First-principles data

| Compound | Space group | Case | Functional | Result |
|---|---|---|---|---|
| Mg2HgTe3 | Cc | Ag substituting for Mg (site 1 of 2), 25% Ag | r2SCAN meta-GGA | a-axis lattice constant 7.935 Å; b-axis length 13.69 Å; lattice parameter c 8.000 Å; ⟨d_NN⟩ (dopant site, 4-fold coordination) 2.767 Å; relative change in volume per atom -1.185 % |
| GeSSe | P2_1/c, No. 14 | nanosheet, number of layers: 1 | rev-vdW-DF2 | cleavage energy 0.27 J/m² |